Task: estimate the vdW-DF2 result for tricarbonyl(1,3-cyclohexadiene)ruthenium adsorbed on Mo(110), with half a layer of O in threefold hollows (2×1) (coverage 0.89 per nm², reacted: split into RuC8H8O2 (on Mo and O) and CO (on Mo), 3 Ru-C bonds opened) (remark: not checked against measurements; other products may be lower).
Answer: reactive adsorption energy from the gas (negative if exothermic) -0.85 eV

Q: What does HSE06 ΔSCF on r²SCAN geometries give for an In atom (neighbours O at 2.07, 2.09, 2.10, 2.14 and 2.20 Å; nearest metal In at 3.27 Å) in low-density amorphous InGaZnO4 (5.53 g/cm³) (quenched sample no. 8, free of defects) (remark: not checked against measurements; a learned potential made the glass)?
A: The In 3d core-level binding energy shift relative to the In average in the defect-free film is 0.00 eV.

Q: What does r²SCAN on r²SCAN+rVV10 geometries give for intact adsorbed trisilylamine on clean α-Al2O3(0001) (surface coverage 0.73 nm⁻²) (remark: at best metastable, as a reacted form is lower)?
A: The vacuum-level shift upon adsorption (vs. the adsorbate-free surface) is -0.03 eV.

Task: estimate the GGA-PBEsol result for non-polar orthorhombic HfO2 (space group Pbcn) doped with 6.25 cat.% Ce (zero stress, one Hf30Ce2O64 special quasirandom structure (SQS)) (remark: not checked against measurements).
Answer: theoretical Eg (counting any defect levels) 2.26 eV

Q: What does r²SCAN ΔSCF on r²SCAN+rVV10 geometries give for an I atom (bonded to 2 Ru of the surface; one of 3 alike) of reacted SiI4 (split into ISi (on Ru) and 3 × I (on Ru)) on bare RuAl(110) surface (surface coverage 1.00 nm⁻²) (remark: not checked against measurements; other products may be lower)?
A: The I 3d5/2 binding energy shift relative to I bonded to Si in gas-phase SiI4 (work function of the adsorbate-free surface added) is -2.17 eV, the I 3d5/2 binding-energy shift excluding final-state relaxation, relative to I bound to Si in gaseous SiI4 and aligned to the vacuum level by adding the adsorbate-free work function is 0.53 eV and the electronic relaxation part of the work-function-corrected iodine 3d5/2 XPS shift vs. I attached to Si in SiI4 vapour (Φ of the adsorbate-free surface added) is -2.70 eV.

Q: What does detailed balance with unit sticking on rev-vdW-DF2 give for CH3CH2CH3 adspecies on the Si termination of tetragonal MoSi2(112) (remark: this method missed its lab check on binding energies)?
A: The log10 of the desorption rate constant in s⁻¹ at 200 °C is 12.1, the log10 of the desorption rate constant in s⁻¹ at 300 °C is 12.5 and the log10 of the desorption rate constant in s⁻¹ at 400 °C is 12.7.

Q: What does HSE06 on r²SCAN geometries give for an O atom (bonded to 2 In and 1 Ga; to 4 In without the defect; 1.97 Å from the defect) at an O vacancy (charge +2; the missing O was bonded to 1 In and 2 Ga; nearest metals Ga at 1.8 Å, In at 2.3 Å, Ga at 2.7 Å, Ga at 2.8 Å and In at 3.2 Å) in amorphous In-Ga-O with In:Ga = 1:1 (remark: such values missed their lab check; a learned potential made the glass; includes a lasting rearrangement of the glass)?
A: The ¹⁷O quadrupole coupling C_Q (eQV_zz/h) is 3.61 MHz.

Q: What does RPBE//rev-vdW-DF2 give for CH3O adlayer on the Ru(10-11) surface (surface cell area 0.93 nm²)?
A: The E_f/adsorbate (mean) at 9.7 per nm², gas references CH4, H2O and H2 is 1.62 eV and the E_f/adsorbate (mean) at 10.8 per nm², gas references CH4, H2O and H2 is 1.98 eV.

Task: estimate the transition-state theory on r²SCAN+rVV10 result for trichloro(cyclopentadienyl)hafnium adsorbed on a-Ta2O5 with a surface OH coverage of 4.7 per nm² (1.27 nm² supercell) (remark: not checked against measurements; includes a surface proton's move; one patch of a glass that a learned potential made; the slab has a lower form).
Answer: Arrhenius desorption activation energy of the intact molecule at 250 °C 1.93 eV, log10 of the frequency factor for molecular desorption in s⁻¹ at 250 °C 18.8, lg(k_des/s⁻¹), molecular desorption, T = 150 °C -4.2, lg(k_des/s⁻¹), molecular desorption, T = 250 °C 0.3, lg(k_des/s⁻¹), molecular desorption, T = 350 °C 3.2 and lg(k_des/s⁻¹), molecular desorption, T = 450 °C 5.3

Q: What does r²SCAN+rVV10//rev-vdW-DF2 give for W(110) with adsorbed CH3C(CH3)N (remark: the same calculation in rev-vdW-DF2 missed its lab check)?
A: The formation energy referenced to gas-phase CH4, NH3 and H2 is 0.69 eV.

Q: What does LAK on r²SCAN geometries give for Si (Fd-3m) doped with 0.463 at.% substitutional Bi (2.3×10²⁰ cm⁻³) (neutral dopants in a periodic supercell, undoped r2SCAN lattice parameters, without SOC) (remark: not checked against measurements)?
A: The doped-to-undoped band velocity ratio at the Fermi surface, corrected for supercell band folding is 0.93, the Bloch character of the unfolded band at the Fermi energy is 95 %, the contribution of bismuth orbitals to the band on the Fermi surface (FS) is 3.5 % and the wavefunction weight of the undoped band on the replaced atom at kF is 0.5 %.

Q: What does ωB97M-V//ωB97X-D3(BJ) give for the reaction VCl3I(g) → VCl2I(g) + Cl(g) (remark: not checked against measurements; unsure, as CCSD(T) disagrees)?
A: The 0 K bond dissociation energy is 2.86 eV.

Q: What does DD-PBE0 on HSE06 geometries give for the Zn_{Si}–Zn_{Si} complex in diamond cubic silicon (charge 0, spin 1, about D3d symmetry, nucleus: Zn with 3 Si at 2.38 Å and 1 Zn at 2.80 Å, part of the defect, 2.38 Å from the atom with the most spin, mean of 2 alike) (remark: the ground state is unsure; probably depends on the cell's size)?
A: The ⁶⁷Zn quadrupolar coupling constant CQ is 52.0 MHz and the site spin magnetisation (Voronoi-cell integration) is 0.103 electrons.

Task: estimate the HSE06+D3(BJ)//r²SCAN+rVV10 result for a 4-atom Ir cluster on the bare m-HfO2(-111) surface (minimum-energy configuration found, non-reacted with the surface) (remark: the same calculation in r2SCAN+rVV10 missed its lab check; rests on an intact structure that is metastable against reacting with the surface).
Answer: binding energy per atom relative to isolated adatoms (positive = bound) 1.81 eV and binding energy relative to separate adsorbed clusters of 2 and 2 atoms (positive if bound) 2.85 eV

Task: estimate the PBE0-D3(BJ)//ωB97X-D3(BJ) result for gas-phase dissociative attachment (e + Sb(NH2)2 → NH2 + Sb(NH2)⁻) (remark: not checked against measurements).
Answer: 0 K thermochemical limit for the reaction 1.64 eV

Q: What does PBE0-D3(BJ)//ωB97X-D3(BJ) give for the reaction CoOBr(g) → CoO(g) + Br(g) (remark: not checked against measurements)?
A: The 0 K bond dissociation energy is 3.57 eV.

Task: estimate the r²SCAN result for a Zn atom (bonded to 4 O; 3.55 Å from the defect) at interstitial H (charge +1; as a hydroxyl; nearest metals Zn at 2.4 Å, Zn at 2.4 Å, Zn at 2.4 Å, Zn at 2.5 Å and Zn at 2.5 Å) in amorphous In-Zn oxide (In:Zn = 1:5) (remark: not checked against measurements; a learned potential made the glass; without the cell's charged background, about 0.2 eV higher per unit of positive charge; with the core hole its sign may differ).
Answer: initial-state Zn 1s core-level binding energy shift relative to the Zn average in the defect-free film 0.02 eV and defect-induced initial-state shift in the Zn 1s binding energy of the same atom -0.03 eV

Q: What does r²SCAN+rVV10 give for the O adatom on H-terminated Ge(100)(2×1), both atoms of each dimer bearing one H (coverage of 0.78 nm⁻²) (remark: not checked against measurements; at best metastable, as a reacted form is lower in r2SCAN+rVV10; a bond of the surface opens)?
A: The adsorption energy (negative if bound) is -5.31 eV and the binding energy relative to ½ O2 (negative = more stable than ½ O2) is -2.48 eV.

Q: What does r²SCAN+rVV10 give for Cu-for-W substitution in a freestanding 2H-phase WS2 monolayer (remark: not checked against measurements)?
A: The E_f (q = 0, fcc Cu and bcc W references) is 5.71 eV.

Q: What does RPBE on r²SCAN geometries give for glide on (10-11) with slip vector 1/3[-12-10] in beryllium (Be) (P6_3/mmc, No. 194) (remark: not checked against measurements)?
A: The γ_usf, relaxed parallel as well as perpendicular to the slip plane is 1492 mJ/m².

Task: estimate the ωB97M-V//ωB97X-D3(BJ) result for the dissociative attachment of a free electron to CuCl(OH) (gas phase, products Cu(OH)⁻ and Cl) (remark: not checked against measurements; the double hybrid and the other functionals disagree).
Answer: 0 K thermochemical limit for the reaction 2.21 eV

Q: What does rev-vdW-DF2//r²SCAN+rVV10 give for the reaction O-H* + MoO2Cl2 → O-MoO2Cl* + HCl at a full inhibitor layer of tris(dimethylamino)(methyl)silane (bound by SiMe(NMe2)3 + H* → SiC5H15N2* + C2H7N; 1.4 per nm²), less one molecule per cell, on a-SiO2 with a surface OH coverage of 4.1 per nm² (1.45 nm² supercell) (remark: not checked against measurements; one patch of a glass that a learned potential made; the slab has a lower form)?
A: The ETS relative to the separated reactants is 0.03 eV, the ΔE‡ (from the adsorbed state) is 0.69 eV, the reaction energy to the adsorbed products, relative to the separated reactants is -0.52 eV and the reaction energy from the separated reactants to the separated products is 0.00 eV.

Task: estimate the HSE result for Dy-substituted m-phase HfO2 (P21/c) with a Dy cation fraction of 18.8% and a compensating O-vacancy fraction of 4.69% (zero stress, one Hf26Dy6O61 special quasirandom structure (SQS)) (remark: not checked against measurements).
Answer: smallest pseudocubic lattice constant 5.203 angstrom, middle pseudocubic lattice parameter 5.212 angstrom and longest pseudocubic lattice parameter 5.343 angstrom

Q: What does HSE06-D3(BJ)//r²SCAN+rVV10 give for the ligand transfer F* + AlCl(CH3)2 → CH3* + AlFCl(CH3), which hands CH3 to a top Hf atom (originally bonded to 6 F) on HfF4(100) (1.52 nm² cell) (remark: r2SCAN+rVV10 missed its lab check on barriers; a higher saddle may lie on the way; a lower path may exist; the barrier may be largely the molecule's release from another site)?
A: The ΔE‡ relative to the adsorbed state is 1.28 eV, the transition state energy with respect to the separated reactants is -0.46 eV, the reverse activation energy from the adsorbed products is 1.00 eV and the overall barrier including desorption (largest rise from any state to a later one) is 2.06 eV.